Calculations on NaLi₂N₉ (C2/m, no. 12) with r2SCAN+D3(BJ) yield a static dielectric constant κ of 7.9.